| crystal | space group | case | method | remark | result |
|---|---|---|---|---|---|
| iridium (Ir) | Fm-3m, No. 225 | cleavage through a sheet of interstitial H in the (100) plane, 1 H per primitive in-plane unit cell (planar density 13.54 × 10¹⁴ cm⁻²), electrically neutral cell, fracture plane between layers originally 1.92 Å apart | r²SCAN+rVV10 on r²SCAN geometries | not checked against measurements | change in unrelaxed cleavage energy per H atom with respect to the pristine crystal -2.01 eV; peak cohesive stress in unrelaxed cleavage, approximated by the stress at r2SCAN's peak-stress opening 23.8 GPa; relative change in peak traction compared with the pure crystal, estimated at the r2SCAN peak opening -53.3 % |
| beta-Ga2O3 | C2/m | S on O's site next to a vacancy of Ga, on the Ga site with 4 O neighbours at a mean 1.84 Å and the O site with 4 Ga neighbours at a mean 2.01 Å, net spin 1 μB at charge +2 and 0 μB at charge +1, in a metastable form at charge +2 and +1 | DD-r²SCAN | it has rearranged away from the named sites; one charge is never the lowest (negative U); the same atoms are lower as another defect; such values missed their lab check | emission linewidth at 0 K for electron capture by the +2 charge state 0.59 eV |
| AlClI3 adsorbate on Al/Cu-terminated θ-phase CuAl2(101) | - | - | optB88-vdW//rev-vdW-DF2 | the same calculation in rev-vdW-DF2 missed its lab check; some starts fell apart, so it may be short-lived | formation energy w.r.t. Al(s) + HCl(g) + HI(g) + H2(g) -5.94 eV |
| amorphous InZnO_x (In/Zn = 2/1) | - | O atom (bonded to 4 In; 2.89 Å from the defect) at an O vacancy holding one H (charge +1; as H on metal; the missing O was bonded to 1 In and 2 Zn; nearest metals Zn at 1.9 Å, In at 1.9 Å, Zn at 2.4 Å, In at 3.4 Å and In at 3.5 Å) | HSE06 on r²SCAN geometries | such values missed their lab check; a learned potential made the glass | ¹⁷O NMR quadrupolar coupling parameter C_Q 1.30 MHz |